Simulation summary

[DFT (PBEsol)] Ag5Si in P-62m: D(E) averaged from about 0.2 eV below to about 0.2 eV above EF = 0.337 states/eV per atom
[HISS] Hg4Ag3 in I4/mmm: D(E) averaged from about 0.2 eV below to about 0.2 eV above EF = 0.222 states/eV per atom
[r2SCAN+SOC] PtRh2Cd in Cmmm, in the unit cell of PtRh2Zn: D(E) averaged from about 0.2 eV below to about 0.2 eV above EF = 0.833 states/eV per atom, average Fermi velocity = 4.423 10⁵ m/s
[optPBE-vdW] MgHfPtZn in F-43m, at 5 GPa: D(E) averaged from about 0.2 eV below to about 0.2 eV above EF = 0.459 states/eV per atom, average Fermi velocity = 4.356 10⁵ m/s
[AM05] Ta4ZrRh in P4/mmm: D(E) averaged from about 0.2 eV below to about 0.2 eV above EF = 0.977 states/eV per atom
[LAK] L12 Pt3Ag, uniaxial strain ∥ [110]: +2%, transverse dimensions constant: D(E) averaged from about 0.2 eV below to about 0.2 eV above EF = 0.965 states/eV per atom, average Fermi velocity = 3.956 10⁵ m/s, energy difference ΔE with respect to the unstrained lattice = 4.479 meV/atom, applied uniaxial stress (σ > 0 for tension) = 4.074 GPa
[r2SCAN+SOC] MgSn3S2Se2 in R3m: D(E) averaged from about 0.2 eV below to about 0.2 eV above EF = 0.026 states/eV per atom
[MS2] MgIrZn2 in P4/mmm: D(E) averaged from about 0.2 eV below to about 0.2 eV above EF = 0.406 states/eV per atom, average Fermi velocity = 6.701 10⁵ m/s
[MS-PBEl] Ga4N3As in P3m1, +3% biaxial strain in the (10-10) plane, other dimensions held: D(E) averaged from about 0.2 eV below to about 0.2 eV above EF = 0.096 states/eV per atom
[SCAN] CaYPd4Ga2 in P-6m2: D(E) averaged from about 0.2 eV below to about 0.2 eV above EF = 0.469 states/eV per atom
[DFT (PBEsol)] YAgCu in I4mm: D(E) averaged from about 0.2 eV below to about 0.2 eV above EF = 0.422 states/eV per atom, average Fermi velocity = 5.649 10⁵ m/s, arithmetic mean of the Voigt and Reuss shear moduli = 31.56 GPa, Young's modulus (Voigt–Reuss–Hill average) = 84.81 GPa, elastic modulus C11 = 109.4 GPa, elastic modulus C12 = 73.88 GPa
[DFT (r2SCAN)] YIrZn in Cmcm: D(E) averaged from about 0.2 eV below to about 0.2 eV above EF = 0.438 states/eV per atom, free-carrier plasma energy averaged over all directions = 3.807 eV, ρ × λ (directional average) = 17.61 10⁻¹⁶ Ω m²
[DFT (r2SCAN)] CrB-type YCo: D(E) averaged from about 0.2 eV below to about 0.2 eV above EF = 0.974 states/eV per atom, average Fermi velocity = 1.803 10⁵ m/s
[vdW-DF2] TiNb2Mo3 in Cmm2, (100) in-plane biaxial strain of +3.6%, no out-of-plane cell relaxation: D(E) averaged from about 0.2 eV below to about 0.2 eV above EF = 1.235 states/eV per atom, energy difference ΔE with respect to the unstrained lattice = 47.82 meV/atom, mean in-plane stress σ∥ (positive = tensile) = 11.44 GPa
[SOGGA] WVPd4 in P4/mmm: D(E) averaged from about 0.2 eV below to about 0.2 eV above EF = 0.877 states/eV per atom
[hybrid DFT (HSE06)] Ta2WTi in Fm-3m: D(E) averaged from about 0.2 eV below to about 0.2 eV above EF = 1.140 states/eV per atom
[DFT (PBEsol)] Li3Zn in I4/mmm: D(E) averaged from about 0.2 eV below to about 0.2 eV above EF = 0.391 states/eV per atom, average Fermi velocity = 8.295 10⁵ m/s
[DFT (PBEsol)] MoGeSi in P-62m: D(E) averaged from about 0.2 eV below to about 0.2 eV above EF = 0.639 states/eV per atom
[DFT (r2SCAN)] Ti2Cr in Cmcm, +2.4% strain applied along the [010] axis: D(E) averaged from about 0.2 eV below to about 0.2 eV above EF = 1.409 states/eV per atom, energy difference ΔE with respect to the unstrained lattice = 3.676 meV/atom, applied uniaxial stress (σ > 0 for tension) = 2.924 GPa
[MS-PBEl] Pd5InAs in P4/mmm: D(E) averaged from about 0.2 eV below to about 0.2 eV above EF = 0.151 states/eV per atom
[MS-PBEl] LaHfAs in P4/nmm: D(E) averaged from about 0.2 eV below to about 0.2 eV above EF = 0.691 states/eV per atom
[optB88-vdW] rock-salt HfN in Fm-3m, -0.8% uniaxial strain along [111]: D(E) averaged from about 0.2 eV below to about 0.2 eV above EF = 0.305 states/eV per atom, average Fermi velocity = 10.66 10⁵ m/s, energy difference ΔE with respect to the unstrained lattice = 0.708 meV/atom, applied uniaxial stress (σ > 0 for tension) = -2.485 GPa
[hybrid DFT (HSE06)] BaCuAs2 in Cmcm, (001) in-plane biaxial strain of -1.5%, no out-of-plane cell relaxation: D(E) averaged from about 0.2 eV below to about 0.2 eV above EF = 0.224 states/eV per atom
[HSEsol] ScIr3 in Pm-3m, in the unit cell of TiIr3: D(E) averaged from about 0.2 eV below to about 0.2 eV above EF = 0.751 states/eV per atom, average Fermi velocity = 4.903 10⁵ m/s